DFT results

r²SCAN gives the (331) IrOsSc2 surface in Fm-3m a surface energy of 2.4 J m⁻². r²SCAN predicts that the (100) Al4Fe3Re2 surface in C2/m has a surface energy of 2.1 J m⁻². r²SCAN gives the (100) Mn4NdSi2 surface in P4_2/mnm a surface energy of 1.8 J m⁻². r²SCAN predicts that the (111) LiMgSb surface in F-43m has a surface energy of 0.7 J m⁻². r²SCAN+rVV10 gives the (101) InLiO4Pb surface in P4_322 a surface energy of 1.3 J m⁻². r²SCAN predicts that the (111) CrGa4 surface in Im-3m (spin-unpolarized) has a surface energy of 1.7 J m⁻². r²SCAN predicts that the (11-20) Al4Co3 surface in R-3m has a surface energy of 2.0 J m⁻². r²SCAN gives the (001) surface of Ag2CdSnSeS3 in Cm a surface energy of 0.3 J m⁻².